DFT results

YRhH6 (R-3m); PET-OMat-S (machine-learned potential); bulk elastic modulus: 67 GPa
Sc4Pt3Zn (P4/mmm), -1.6% biaxial strain in the (001) plane; DFT (PBEsol); mean atomic volume: 17.2 Å³/atom
Cu2Ni3Sn2 (C2/m), at 3 GPa; DFT (r2SCAN); mean atomic volume: 15.3 Å³/atom
Co₂FeNi₃ (P4/mmm); MEAM (force field) (remark: without LO-TO splitting); highest Γ-point phonon frequency: 299 cm⁻¹
Pt3Cu5 (Cmmm); DFT-LDA; computed band gap Eg: 0.00 eV
NaLi₂LaBi₂ (P3̄m1); hybrid DFT (HSE06); me*: 0.37 m_0
CoPtIr₂Ge₂Si₆ (Pm); DFT (r2SCAN); a: 7.023 Å; unit-cell parameter b: 3.942 Å; c-axis length: 7.054 Å; crystallographic density Dx: 8.659 g cm⁻³; average nearest-neighbor distance: 2.379 Å; conventional-cell β: 110.7 degrees
CsScMnI₆ (P312); WC; largest local spin magnetic moment μ_spin: 4.389 μ_B
Y₃LuC₃ (Cc); AM05; computed band gap Eg: 0.42 eV
Cu₅Zn₄In (P4/mmm), uniaxially strained by -1.6% along [110]; DFT (r2SCAN); density of states N(E) averaged over approximately EF ± 0.2 eV: 0.217 states/eV per atom; energy relative to the unstrained structure: 1.463 meV atom⁻¹; uniaxial stress (+ tensile, − compressive): -2.224 GPa
SrLi₂Y₃S₆ (C2/m); PET-OMat-S (machine-learned potential); bulk elastic modulus: 55 GPa
Sc₂RuAlO₆ (R3̄); DFT (r2SCAN); crystallographic density Dx: 4.910 g cm⁻³; average nearest-neighbor distance: 1.947 Å; a: 5.254 Å; c-axis length: 13.32 Å; ⟨dNN⟩ (Sc site, 6-fold coordination): 2.150 Å
MnNi₅Ga₄ (P4/mmm), at 20 gigapascals; PBEsol+SOC; density of states N(E) averaged over approximately EF ± 0.2 eV: 0.508 states/eV per atom; largest local spin magnetic moment μ_spin: 3.276 μ_B; largest magnitude of the atomic orbital moment μL: 0.019 μ_B
Nb₅Ni (Cmmm), uniaxially strained by +1% along [001]; SOGGA; density of states N(E) averaged over approximately EF ± 0.2 eV: 1.024 states/eV per atom
Ag₃HfBr₇ (Cm); DFT (PBEsol); average distance from the Br site to the atoms in its nearest-neighbour shell: 2.573 Å
HP2-silicon disulfide; DFT (r2SCAN); computed band gap Eg: 3.19 eV